[DD-r2SCAN] alpha-aluminum(III) oxide [R-3c, #167], selenium incorporated on the oxygen sublattice (Se_{O}), net spin 0 μB at charge +6 and 1 μB at charge +5 (remark: it has rearranged away from the named sites; an unsure charge correction; one vibration describes it poorly; such barriers missed their lab check, and real ones can be far lower): classical capture barrier from the configuration-coordinate curves (hole capture at charge +5) = 0.11 eV
[DD-r2SCAN] monoclinic hafnium(IV) oxide [P21/c, #14], nitrogen–hydrogen complex (N_{i}–H_{i}), net spin 0 μB at charge +2 and 1 μB at charge +1, in a metastable form at charge +2 (remark: a lower electronic state was found; one charge is never the lowest (negative U); one vibration describes it poorly; the host also self-traps holes; such barriers missed their lab check, and real ones can be far lower): classical capture barrier from the configuration-coordinate curves (hole capture at charge +1) = 0.00 eV
[HISS] β-gallium sesquioxide [C2/m, #12], carbon at an interstitial site (C_{i}), net spin 0 μB at charge +2 and 1 μB at charge +1 (remark: one charge is never the lowest (negative U); from an extrapolated curve; such barriers missed their lab check, and real ones can be far lower): classical capture barrier from the configuration-coordinate curves (electron capture at charge +2) = 0.05 eV, Marcus capture barrier (electron capture at charge +2) = 0.05 eV
[HISS] elemental silicon-I, lithium–vacancy complex (Li_{i}–V_{Si}), net spin 3 μB at charge 0 and 2 μB at charge -1 (remark: the spin is unsure; from an extrapolated curve; such barriers missed their lab check, and real ones can be far lower): classical capture barrier from the configuration-coordinate curves (electron capture at charge 0) = 0.08 eV, classical capture barrier from the configuration-coordinate curves (hole capture at charge -1) = 1.25 eV
[HISS] 4H-carborundum [P63mc, #186], platinum at an interstitial site (Pt_{i}), net spin 0 μB at charge +2 and 1 μB at charge +1 (remark: from an extrapolated curve; such barriers missed their lab check, and real ones can be far lower): classical capture barrier from the configuration-coordinate curves (hole capture at charge +1) = 0.01 eV
[DD-r2SCAN] β-trisilicon tetranitride, palladium incorporated on the silicon sublattice (Pd_{Si}), net spin 1 μB at charge -3 and 0 μB at charge -4 (remark: an unsure charge correction; such barriers missed their lab check, and real ones can be far lower): classical capture barrier from the configuration-coordinate curves (electron capture at charge -3) = 0.01 eV, Marcus capture barrier (electron capture at charge -3) = 0.02 eV
[r2SCAN meta-GGA] wurtzite gallium mononitride [P63mc, #186], gallium vacancy (V_{Ga}), net spin 1 μB at charge -2 and 0 μB at charge -3 (remark: such barriers missed their lab check, and real ones can be far lower): classical capture barrier from the configuration-coordinate curves (electron capture at charge -2) = 0.01 eV, Marcus capture barrier (electron capture at charge -2) = 0.03 eV, Marcus capture barrier (hole capture at charge -3) = 1.09 eV
[HSE06 hybrid DFT] α-quartz SiO2 [P3221], Se on O's site, net spin 1 μB at charge -1 and 0 μB at charge -2, in a metastable form at charge -1 (remark: one charge is never the lowest (negative U); such barriers missed their lab check, and real ones can be far lower): classical capture barrier from the configuration-coordinate curves (electron capture at charge -1) = 0.45 eV, Marcus capture barrier (electron capture at charge -1) = 0.48 eV
[r2SCAN meta-GGA] c-diindium trioxide, indium vacancy (V_{In}), on the In site with 6 O neighbours at a mean 2.19 Å, net spin 3 μB at charge +2 and 2 μB at charge +1 (remark: the same atoms are lower as another defect; the spin is unsure; one charge would lose its carrier to a band; the host also self-traps holes; such barriers missed their lab check, and real ones can be far lower): classical capture barrier from the configuration-coordinate curves (hole capture at charge +1) = 0.18 eV
[DD-r2SCAN] zinc-blende GeSi, nickel incorporated on the silicon sublattice (Ni_{Si}), an ordered alloy, net spin 1 μB at charge -1 and 2 μB at charge -2 (remark: the spin is unsure; the carrier changes its orbital on the way; such barriers missed their lab check, and real ones can be far lower): classical capture barrier from the configuration-coordinate curves (electron capture at charge -1) = 0.27 eV, Marcus capture barrier (electron capture at charge -1) = 0.31 eV
[r2SCAN meta-GGA] monoclinic zirconium(IV) oxide [P21/c, #14], fluorine at an interstitial site (F_{i}), net spin 1 μB at charge 0 and 0 μB at charge -1, in a metastable form at charge -1 (remark: the host also self-traps holes; from an extrapolated curve; such barriers missed their lab check, and real ones can be far lower): classical capture barrier from the configuration-coordinate curves (hole capture at charge -1) = 0.02 eV, Marcus capture barrier (hole capture at charge -1) = 0.04 eV
[HSE06 hybrid DFT] germanium-I, silver substitutional (Ag_{Ge}), net spin 1 μB at charge 0 and 2 μB at charge -1 (remark: the spin is unsure; such barriers missed their lab check, and real ones can be far lower): classical capture barrier from the configuration-coordinate curves (electron capture at charge 0) = 0.93 eV, Marcus capture barrier (electron capture at charge 0) = 1.09 eV, Marcus capture barrier (hole capture at charge -1) = 0.18 eV